{"compound": "BaHfZn2", "space_group": "P4/mmm", "method": "PBE", "mean atomic volume [Å³ per atom]": 23.9}
{"compound": "HfZrSi₂O₈", "space_group": "I4̄m2", "system": "neutral antisite Hf on the Si sublattice (site 1 of 2), supercell of 36 atoms", "method": "PBE", "mean outward displacement of first-shell atoms from the defect site [Å]": 0.234, "max. displacement of host atoms [Å]": 0.255}
{"compound": "WMoO6", "space_group": "Pmn21", "system": "sheet, 2 layers", "method": "PBE", "IP [eV]": 8.78}
{"compound": "SbGaSe₂Te", "space_group": "Pm", "method": "PBE", "near-Fermi-level density of states (DOS, window half-width ≈ 0.4 eV) [states/eV per atom]": 0.294}
{"compound": "Mg₃Br₅Cl", "system": "two-dimensional (2D) nanosheet", "method": "HSE06", "E_vac − E_CBM [eV]": 2.00}
{"compound": "AlSnN₂Br(100) surface", "space_group": "I4̄m2", "system": "5.5 Å slab", "method": "PBEsol", "avg. NN distance r_NN [Å]": 2.037, "geometric slab thickness excluding atomic radii [Å]": 4.599, "minimum interatomic distance [Å]": 1.742}
{"compound": "Fe₂CoMn", "space_group": "P4/mmm", "method": "MEAM (force field)", "mean atomic volume [Å³ per atom]": 11.8}
{"compound": "Zn₂SnSiO₆", "space_group": "R3", "method": "rigid-ion Morse (force field)", "G_Hill [GPa]": 67.83, "E_VRH [GPa]": 178.2, "largest normal-mode wavenumber at the simulation cell's Brillouin-zone center [cm^-1]": 834.5, "mixing enthalpy with respect to R3̄ ZnSnO₃ and R3̄ ZnSiO₃ [meV/atom]": 32.80, "isotropic Poisson ratio (VRH)": 0.313, "polycrystalline longitudinal sound velocity [km s⁻¹]": 6.383}
{"compound": "Sb₂S₃", "system": "two-dimensional (2D) nanosheet", "method": "LDA", "IP [eV]": 6.22}
{"compound": "zinc-blende MgSe", "space_group": "F-43m", "method": "mBJ", "electron band mass [m₀]": 0.27}
{"compound": "GaSe", "system": "neutral antisite Ga on the Se sublattice in a sheet, in the gallium-rich limit, using a cell of 36 atoms", "method": "LDA", "remark": "doubtful: it includes the strain energy of another functional's geometry", "defect formation energy [eV]": 1.90}
{"compound": "Ni₃PdGeSi₃", "space_group": "Pm", "method": "r2SCAN", "remark": "doubtful: it includes the strain energy of another functional's geometry", "mixing enthalpy with respect to Pm Ni₄GeSi₃ and Pm Pd₄GeSi₃ [meV/atom]": 21.98}
{"compound": "full-Heusler Ni₂MnSn(110) surface", "system": "4.2 Å slab", "method": "PBE", "remark": "doubtful: it includes the strain energy of another functional's geometry", "surface energy [J m⁻²]": 1.43}
{"compound": "Ta₂NbCr₃N₆", "space_group": "P31m", "method": "optB86b-vdW", "magnetization M [Bohr magnetons per atom]": 0.36}
{"compound": "In2SeS", "space_group": "P-3m1", "system": "sheet, 3 layers", "method": "LDA", "cleavage energy [J m⁻²]": 0.20}
{"compound": "Bi₂Sb₂S₃Te₃", "system": "Cl-for-S substitution (next to 3 Sb) in a sheet, 1/6 substitution", "method": "HSE06", "calculated largest energy gap near the Fermi level [eV]": 0.995, "calculated HOMO-LUMO gap [eV]": 0.000}
{"compound": "TaWMo2", "space_group": "Fm-3m", "system": "(110) surface, 4.5 Å film", "method": "PBE", "remark": "doubtful: it includes the strain energy of another functional's geometry", "surface energy [J m⁻²]": 2.91}
{"compound": "half-Heusler TaFeSb", "system": "neutral antisite Sb on the Fe sublattice, supercell of 24 atoms", "method": "r2SCAN", "mean outward displacement of first-shell atoms from the defect site [Å]": 0.207, "max. displacement of host atoms [Å]": 0.242}
{"compound": "Li₂AgSb(100) surface", "space_group": "Cmcm", "system": "12.1 Å slab", "method": "PBE+D3(BJ)", "remark": "doubtful: it includes the strain energy of another functional's geometry", "surface energy [J m⁻²]": 0.72}
{"compound": "CdHgZnTe₃", "space_group": "Imm2", "method": "PET-OMat-S (machine-learned potential)", "formation energy [eV per atom]": -0.35}
{"compound": "CdHgSSe", "space_group": "R3m", "method": "PET-OMat-S+D3(BJ) (machine-learned potential)", "mean atomic volume [Å³ per atom]": 27.3}
{"compound": "CoB(100) surface", "space_group": "Pnma", "system": "10.2 Å slab", "method": "rVV10", "work function φ [eV]": 4.66}
{"compound": "WMoS₃Se", "space_group": "Cm", "method": "r2SCAN", "hole effective mass m_h* harmonically averaged over directions [m₀]": 0.686}
{"compound": "TlAs(110) surface", "space_group": "F4̄3m", "system": "6.7 Å slab", "method": "PBE", "E_vac − E_CBM [eV]": 4.44}
{"compound": "Ba₃SrMg₂P₃Cl₃", "space_group": "Cm", "method": "r2SCAN", "calculated electronic band gap [eV]": 0.41}
{"compound": "Pt₃Au₂Ag(010) surface", "space_group": "Amm2", "system": "8.3 Å slab", "method": "r²SCAN+D3(BJ)", "work function φ [eV]": 4.92}
{"compound": "TaAl(101̄0) surface", "space_group": "R3̄m", "system": "6.8 Å slab", "method": "PBE", "surface energy [J m⁻²]": 1.86}
{"compound": "SnSi₃(112̄0) surface", "space_group": "P3m1", "system": "6.1 Å layer with hydrogen surface passivation", "method": "HSE06", "IP [eV]": 5.54}
{"compound": "LaIn₃", "space_group": "Pm3̄m", "system": "Sb-for-In substitution, doped with 16.7% antimony", "method": "revPBE", "near-Fermi-level density of states (DOS, window half-width ≈ 0.4 eV) [states/eV per atom]": 0.573}
{"compound": "α-quartz SiO2", "space_group": "P3221", "method": "LDA", "remark": "doubtful: it includes the strain energy of another functional's geometry", "formation energy [eV per atom]": -3.03, "experiment": "formation enthalpy -911 kJ/mol, or -3.15 eV/atom (α quartz, 298.15 K)"}
{"compound": "Mg₃SSe₂", "space_group": "I4̄m2", "method": "r2SCAN", "calculated electronic band gap [eV]": 3.47}
{"compound": "Sc₃Ga₂N₅(100) surface", "space_group": "C2/m", "system": "7.0 Å slab", "method": "LDA", "avg. NN distance r_NN [Å]": 2.016, "geometric slab thickness excluding atomic radii [Å]": 6.218, "minimum interatomic distance [Å]": 1.917}